Calculated properties

Q: What does DFT (r2SCAN) give for ZrHfO₂ [No. 174]?
A: The elastic shear modulus is 134 GPa and the elastic modulus is 334 GPa.